Simulation summary

- NaKRb2O2 (#72): r2SCAN meta-GGA energy separation ΔE to the next valence band 0.05 eV
- In5Au3Sr2 (#36): r2SCAN meta-GGA average Bader volume of Sr 19.1 Å^3, average Bader volume of Au 28.8 Å^3, average Bader volume of In 24.1 Å^3
- Ta2Sc4C3S3 (#15): r2SCAN meta-GGA N(EF) with SOC 0.37 per eV per atom, cohesive energy including spin-orbit coupling 6.62 eV/atom
- Al3GaPt4 (#146): r2SCAN meta-GGA elastic stiffness C15 0.3 GPa
- YSc2Zr (Amm2): r2SCAN meta-GGA average Bader volume of Y 22.6 Å^3, average Bader volume of Sc 20.2 Å^3, average Bader volume of Zr 41.1 Å^3
- Pt3La4Te (#194): r2SCAN meta-GGA (remark: metallic, and in good metals electrons carry most of the heat) bulk modulus divided by modulus of rigidity 2.42, longitudinal elastic wave velocity (vl) 3.49 km/s, S-wave velocity VS 1.80 km/s, vm 2.02 km/s, Debye temperature 195 K, minimum phonon thermal conductivity 0.42 W/m-K
- VF5 (#4): HSE06 hybrid DFT calculated direct band gap 4.93 eV, calculated Eg (with SOC) 4.92 eV
- BaCu3Zn (P21/m): r2SCAN meta-GGA L* value 82, a* 1, colour coordinate b* 4, C*ab 4
- Fe4As5O13 (#2): r2SCAN+U E above hull 0.0 meV/atom, mass density 4.44 g/cm³; vs experimental value: density = 4.3 g/cm³ (schneiderhöhnite, measured specific gravity)
- half-Heusler BiCuMg (#216): r2SCAN meta-GGA free-carrier plasma frequency 3.37 eV, r.m.s. Fermi speed 7.89 ×10⁵ m/s, ρλ 35.0 ×10⁻¹⁶ Ω m²
- PuRb2I4Br2 (#12): r2SCAN+rVV10 magnetic moment 0.0 μB per atom
- NbV4In (F-43m): r2SCAN meta-GGA electric field gradient Vzz at Nb -0.13 ×10²¹ V/m², ηQ(Nb) 0.00, size of the Nb NMR quadrupolar coupling CQ 1.01 MHz, Nb NQR frequency ν_NQR (highest line) 0.168 MHz, electric field gradient Vzz at V -2.77 ×10²¹ V/m², ηQ(V) 0.02
- Sn3Pt2NiY3 (#189): r2SCAN meta-GGA Im ε_inter at ħω = 3 eV 18, Im ε_inter at ħω = 5 eV 9.4
- C15 Pt2Ho: r2SCAN meta-GGA (remark: 4f levels left out) calculated band gap 0.0 eV
- spinel Fe2CoO4 (#227): r2SCAN+U band-gap shift per unit pressure -21.5 meV/GPa, calculated slope of Eg versus the natural logarithm of volume 3.94 eV, calculated change in the smallest direct energy gap per unit volumetric strain 2.14 eV, logarithmic volume derivative of the magnetic moment 0.12, incompressibility K 183 GPa; vs experimental value: bulk modulus = 185.7 GPa
- Ni9Y2Ca (#160): r2SCAN meta-GGA electric field gradient Vzz at Ca -0.09 ×10²¹ V/m², ηQ(Ca) 0.00, size of the Ca NMR quadrupolar coupling CQ 0.090 MHz, Ca NQR frequency ν_NQR (highest line) 0.019 MHz
- NbPF10 (#2): r2SCAN+rVV10 bulk modulus divided by modulus of rigidity 2.20, longitudinal elastic wave velocity (vl) 2.70 km/s, S-wave velocity VS 1.44 km/s, vm 1.60 km/s, Debye temperature 203 K, minimum phonon thermal conductivity 0.56 W/m-K
- RbNa3WO5 (C2/m): r2SCAN shifted to the HSE06 gap direct absorption edge (α = 1 μm⁻¹) 5.39 eV, calculated absorption onset energy minus bandgap 0.05 eV, direct absorption edge (α = 10 μm⁻¹) 5.66 eV, optical absorption coefficient for vertical transitions at a wavelength of 589 nm 0.00 per μm, ideal solar conversion efficiency of a 0.5 micron thick PV cell without phonon-assisted absorption 0.0 %
- CuSc (#62): r2SCAN meta-GGA (remark: metallic, and in good metals electrons carry most of the heat) bulk modulus divided by modulus of rigidity 2.96, longitudinal elastic wave velocity (vl) 5.05 km/s, S-wave velocity VS 2.44 km/s, vm 2.74 km/s, Debye temperature 313 K, minimum phonon thermal conductivity 0.81 W/m-K
- Pt6RuFe (#12): r2SCAN meta-GGA Fermi-level density of states 0.81 per eV per atom
- Zn2WMoO6 (P21/c): r2SCAN+U mean atomic spin moment of tungsten including its induced spin density 1 Bohr magnetons, mean atomic spin moment of molybdenum including its induced spin density 3 Bohr magnetons
- CdCu2Pr2 (#12): r2SCAN meta-GGA Im ε_inter at ħω = 3 eV 11, Im ε_inter at ħω = 5 eV 6.1
- Al3NiSc (#62): r2SCAN meta-GGA free-carrier plasma frequency 3.54 eV, r.m.s. Fermi speed 4.16 ×10⁵ m/s, ρλ 17.5 ×10⁻¹⁶ Ω m², lowest plasma frequency ωp 2.19 eV, maximum Drude plasma frequency 4.94 eV, resistivity scaling figure of merit ρλ for the best axis 9.25 ×10⁻¹⁶ Ω m²
- MgIr3B (P-62m): r2SCAN meta-GGA average interband contribution to Im(ε) in the 800–2500 nm range 43